Computed values

Experiment gives B2O3 (amorphous) a density of 1.8 g/cm³. Experiment gives B2O3 (phase not stated) a cohesive energy of 3145.7 kJ/mol (298.15 K, enthalpy of atomisation at 298 K).
Q: What does r2SCAN give for monoclinic boron trioxide in C2?
A: The D_calc is 1.38 g/cm^3 and the atomisation energy per atom is 6.69 eV per atom.

Q: What does PBE give for rhombohedral PbLa2Br in R-3m?
A: The D_calc is 7.00 g/cm^3, the energy relative to competing phases is 89 meV/atom, the atomisation energy per atom is 4.21 eV per atom and the density of states at the Fermi energy is 0.56 per eV per atom.

Q: What does r2SCAN+U give for orthorhombic chromium antimonate in Cmmm?
A: The D_calc is 6.09 g/cm^3 and the energy relative to competing phases is 10 meV/atom.

Task: estimate the r2SCAN result for Li2CoTe2 in Pmma.
Answer: D_calc 4.34 g/cm^3, energy relative to competing phases 113 meV/atom and atomisation energy per atom 3.14 eV per atom

Task: estimate the r2SCAN result for rhombohedral GaPd3Zr2Sb in R3m.
Answer: D_calc 8.76 g/cm^3, energy relative to competing phases 113 meV/atom, atomisation energy per atom 4.87 eV per atom and density of states at the Fermi energy 0.21 per eV per atom

Task: estimate the r2SCAN+rVV10 result for cubic Cs2HgFeC6N6 in Fm-3m.
Answer: D_calc 3.61 g/cm^3, energy relative to competing phases 184 meV/atom and atomisation energy per atom 5.18 eV per atom

Experiment gives CdGeO3 (diopside type, C2/c) a density of 5.7 g/cm³ (direct density measurement).
Q: What does r2SCAN give for cadmium metagermanate ilmenite?
A: The D_calc is 6.83 g/cm^3, the energy relative to competing phases is 12 meV/atom and the atomisation energy per atom is 4.33 eV per atom.

Task: estimate the r2SCAN result for trigonal Mn2Sr3Sb2Te2 in P-3m1.
Answer: D_calc 4.93 g/cm^3, energy relative to competing phases 31 meV/atom and atomisation energy per atom 3.64 eV per atom

Q: What does r2SCAN give for cubic LiNaS in P2_13?
A: The D_calc is 1.68 g/cm^3 and the atomisation energy per atom is 3.21 eV per atom.

When LaP (Fm-3m) is measured, the density is 5.157 g/cm³ (X-ray) and the cohesive energy is 1050 kJ/mol (heats of formation).
Q: What does r2SCAN give for NaCl-type lanthanum phosphide?
A: The D_calc is 5.04 g/cm^3 and the atomisation energy per atom is 5.48 eV per atom.

Q: What does r2SCAN+rVV10 give for tetragonal InHg2CuTe4 in I-42m?
A: The D_calc is 7.03 g/cm^3, the atomisation energy per atom is 2.53 eV per atom and the density of states at the Fermi energy is 0.002 per eV per atom.

Task: estimate the r2SCAN result for hexagonal Ir3NaB2 in P6/mmm.
Answer: D_calc 13.22 g/cm^3 and density of states at the Fermi energy 0.363 per eV per atom

Task: estimate the r2SCAN result for Hf2TeS3 in P3m1.
Answer: D_calc 6.26 g/cm^3, energy relative to competing phases 34 meV/atom, atomisation energy per atom 5.54 eV per atom and density of states at the Fermi energy 0.14 per eV per atom

Q: What does PBE give for orthorhombic VPbTlS4 in I222?
A: The D_calc is 4.39 g/cm^3, the energy relative to competing phases is 25 meV/atom and the atomisation energy per atom is 3.85 eV per atom.

Q: What does r2SCAN+U give for monoclinic NiCs3SiO5 in Cc?
A: The D_calc is 4.33 g/cm^3 and the energy relative to competing phases is 57 meV/atom.

Q: What does r2SCAN+rVV10 give for orthorhombic AgK2As in Cmcm?
A: The D_calc is 3.74 g/cm^3, the energy relative to competing phases is -40 meV/atom and the atomisation energy per atom is 2.51 eV per atom.

Q: What does r2SCAN give for hexagonal lithium calcium borate in P-6?
A: The D_calc is 2.60 g/cm^3, the energy relative to competing phases is 37 meV/atom and the atomisation energy per atom is 5.90 eV per atom.

Q: What does r2SCAN give for monoclinic copper oxyselenite in C2/m?
A: The D_calc is 4.39 g/cm^3, the energy relative to competing phases is 65 meV/atom and the atomisation energy per atom is 3.82 eV per atom.

Task: estimate the r2SCAN result for Ra3In2O5Cl2 in I4/mmm.
Answer: D_calc 7.35 g/cm^3, energy relative to competing phases -7 meV/atom and atomisation energy per atom 4.60 eV per atom

Task: estimate the r2SCAN result for trigonal PtAgKF6 in P312.
Answer: D_calc 4.78 g/cm^3 and atomisation energy per atom 3.52 eV per atom

Task: estimate the r2SCAN result for rhombohedral Cr3Li3S4I4 in R3m.
Answer: D_calc 4.03 g/cm^3, energy relative to competing phases 191 meV/atom and atomisation energy per atom 3.25 eV per atom

Q: What does r2SCAN+rVV10 give for orthorhombic AuCuS in Cmcm?
A: The D_calc is 8.93 g/cm^3, the energy relative to competing phases is 81 meV/atom and the atomisation energy per atom is 3.79 eV per atom.

Q: What does PBE give for monoclinic TiHf2O6 in P2_1/c?
A: The D_calc is 7.76 g/cm^3, the energy relative to competing phases is 44 meV/atom and the atomisation energy per atom is 7.38 eV per atom.

Task: estimate the r2SCAN+D4 result for triclinic AuAsF8 in P-1.
Answer: D_calc 5.02 g/cm^3 and energy relative to competing phases 14 meV/atom

Task: estimate the r2SCAN+rVV10 result for Cs4TaSbCl12 in P4/mmm.
Answer: D_calc 3.79 g/cm^3, energy relative to competing phases -10 meV/atom and atomisation energy per atom 3.59 eV per atom

Experimentally, LiYbF4 (I41/a) has a density of 6.09 g/cm³ (single crystal).
Q: What does r2SCAN+rVV10 give for scheelite-type lithium ytterbium fluoride?
A: The D_calc is 6.24 g/cm^3, the energy relative to competing phases is -20 meV/atom and the atomisation energy per atom is 5.12 eV per atom.

Measurements on VLiO2 (R-3m) find a density of 4.4 g/cm³.
Q: What does r2SCAN+U give for monoclinic VLiO2 in C2/m?
A: The D_calc is 4.17 g/cm^3 and the energy relative to competing phases is -46 meV/atom.

Q: What does PBE give for hexagonal NdCsTe2 in P6_3/mmc?
A: The D_calc is 5.22 g/cm^3 and the energy relative to competing phases is -76 meV/atom.

Task: estimate the r2SCAN result for rhombohedral VKS2 in R-3m.
Answer: D_calc 3.08 g/cm^3, energy relative to competing phases 48 meV/atom and atomisation energy per atom 4.18 eV per atom

As measured, SiC (4-layer polytype, P63mc) has a density of 3.2 g/cm³ (ceramic, sintered, mixed 4H/6H, powder with 1.69 wt% O). As measured, SiC (phase not stated) has a cohesive energy of 1227 kJ/mol (0 K).
Task: estimate the PBE result for orthorhombic silicon carbide in Imm2.
Answer: D_calc 3.11 g/cm^3 and atomisation energy per atom 6.33 eV per atom

Task: estimate the r2SCAN+rVV10 result for TlAgCdSe2 in P21/c.
Answer: D_calc 7.32 g/cm^3, energy relative to competing phases 29 meV/atom and atomisation energy per atom 2.89 eV per atom

Task: estimate the r2SCAN+U result for orthorhombic Fe4PbO2F10 in Amm2.
Answer: D_calc 4.55 g/cm^3 and energy relative to competing phases 57 meV/atom